| formula | symmetry | theory | remark | ΔEf [eV per atom] |
|---|---|---|---|---|
| In2GaP2Sb | Imm2 | GGA-PBEsol | - | -0.19 |
| BaZrIr6Si4 | P6/mmm | SCAN | doubtful: it includes the strain energy of another functional's geometry | -0.74 |
| AuAgIn6 | R-3m | GGA-PBEsol | doubtful: it includes the strain energy of another functional's geometry | 0.07 |
| Pb2SnSSe2 | Immm | PET-OMat-S (machine-learned potential) | - | -0.51 |